Computed values

## Al(CH$_{3}$)$_{3}$ adsorbed on CH$_{3}$-precovered Rh(111) with 3.0 CH$_{3}$ per nm², cell cross-section 1.01 nm^2
r2SCAN+rVV10//rev-vdW-DF2 results
remark: the same calculation in rev-vdW-DF2 missed its lab check on clean surfaces; the search may have missed a lower arrangement of the layer; the slab's lower magnetic state isn't used
binding energy to the surface (negative if bound): -2.38 eV
E$_{ads}$ − E$_{ads}$(clean surface), positive if weaker: 0.27 eV

## SiCl$_{4}$ adsorption on OH- and H-covered Ge(100)-2×1, one OH and one H per dimer, all OH on the same side of the row, undissociated, 0.78 molecules/nm²
RPA+rSE@PBEsol//r2SCAN+rVV10 results
remark: not checked against measurements; probably bound too strongly, as single excitations are large; at best metastable, as a reacted form is lower in r2SCAN+rVV10
ΔE$_{ads}$ (negative means binding): -0.56 eV

## CH$_{3}$F on TiN(111) with surface NH groups at full coverage in the next nitrogen lattice positions, undissociated, 1.08 molecules/nm²
rev-vdW-DF2 results
remark: not checked against measurements; an idealized termination
ΔE$_{ads}$ (negative means binding): -0.17 eV

## SbBr3 adsorbed on hydroxylated α-Al2O3(0001), with 15.3 bridging OH per nm², coverage 0.73 per nm², intact
ωB97M-V//r2SCAN+rVV10 results
remark: not checked against measurements
ΔE$_{ads}$ (negative means binding): -1.19 eV

## ZnF$_{2}$ on the (110) surface of tungsten
rev-vdW-DF2 results
remark: this method missed its lab check; an adsorbate has partly split; some starts fell apart, so it may be short-lived
binding energy to the surface (negative if bound): -2.67 eV
formation energy referenced to solid Zn and gas-phase HF and H$_{2}$: -2.25 eV

## H2S adsorbed on hydroxylated MgO(111), with 13.1 bridging OH per nm², undissociated, 1.09 molecules/nm²
rev-vdW-DF2//r2SCAN+rVV10 results
remark: not checked against measurements
ΔE$_{ads}$ (negative means binding): -0.31 eV

## OH adsorbed on amorphous Si2N2O with 1.7 NH2, 3.4 OH and 3.4 NH per nm², undissociated, 0.85 molecules/nm²
r2SCAN+rVV10 results
remark: not checked against measurements; one small patch, and a learned potential made the glass; the surface is metastable, as it has a lower form; a bond of the surface opens
ΔE$_{ads}$ (negative means binding): -2.49 eV

## adsorbed WCl$_{5}$ on β-Si$_{3}$N$_{4}$(0001) with surface densities of 6.0 nm⁻² OH and 6.0 nm⁻² NH, undissociated, 0.67 molecules/nm²
HSE06-D3//r2SCAN+rVV10 results
remark: not checked against measurements; the surface is metastable, as it has a lower form; a bond of the surface opens
ΔE$_{ads}$ (negative means binding): -1.86 eV

## hydroxylated monoclinic ZrO$_{2}$($\bar{1}$11) (4.5 bridging OH per nm²) with adsorbed SiH$_{2}$Cl$_{2}$, undissociated, 0.75 molecules/nm²
RPA+rSE@PBEsol//r2SCAN+rVV10 results
remark: not checked against measurements; at best metastable, as a reacted form is lower in r2SCAN+rVV10; a bond of the surface opens
ΔE$_{ads}$ (negative means binding): -1.59 eV

## CF2 adsorbed on bare Ni(111), coverage 1.20 per nm², intact
rev-vdW-DF2 results
remark: the same calculation in r2SCAN+rVV10 missed its lab check
ΔE$_{ads}$ (negative means binding): -2.45 eV

## atomic Br adsorbed on Ru(0001), with a quarter layer of O in hcp hollows (2×2), adsorbate surface density 0.99 × 10¹⁸ m⁻²
vdW-DF2 results
remark: not checked against measurements
ΔE$_{ads}$ (negative means binding): -2.57 eV
ΔE$_{ads}$ relative to ½ Br$_{2}$(g): -1.52 eV

## Al(N(CH$_{3}$)$_{2}$)2(Me-AMD) adsorbed on the Al/Co-terminated CoAl(110) surface, Me-amd: N,N'-dimethylacetamidinate
r2SCAN+rVV10//rev-vdW-DF2 results
remark: the same calculation in rev-vdW-DF2 missed its lab check; the slab's lower magnetic state isn't used
binding energy to the surface (negative if bound): -2.47 eV
reaction energy to form it from solid aluminum and gaseous CH$_{4}$, NH$_{3}$ and H$_{2}$: 5.30 eV

## HfF$_{4}$ on a Si(100)-(2×1) slab whose dimer atoms each carry one Cl, undissociated, 0.85 molecules/nm²
r2SCAN+rVV10 results
remark: not checked against measurements; at best metastable, as a reacted form is lower in r2SCAN+rVV10
ΔE$_{ads}$ (negative means binding): -0.61 eV

## SiH$_{3}$CH$_{2}$CHCH$_{2}$ on the Co/Si-terminated (100) surface of CoSi
rev-vdW-DF2 results
remark: this method missed its lab check; some starts fell apart, so it may be short-lived
binding energy to the surface (negative if bound): -2.22 eV
formation energy w.r.t. CH$_{4}$(g) + SiH$_{4}$(g) + H$_{2}$(g): 0.82 eV

## HNMe2 adsorbed on chlorinated rutile TiO2(110), with 2.6 terminal Cl and 2.6 bridging Cl per nm², undissociated, 0.87 molecules/nm²
HSE06-D3//r2SCAN+rVV10 results
remark: not checked against measurements; depends on the slab's thickness
ΔE$_{ads}$ (negative means binding): -1.66 eV

## C$_{6}$H$_{6}$(ads) on TiSi$_{2}$(021) (C49 structure, Si termination, a < c < b)
RPBE//rev-vdW-DF2 results
remark: the same calculation in rev-vdW-DF2 missed its lab check
binding energy to the surface (negative if bound): 0.18 eV
formation energy referenced to gas-phase CH$_{4}$ and H$_{2}$: 7.18 eV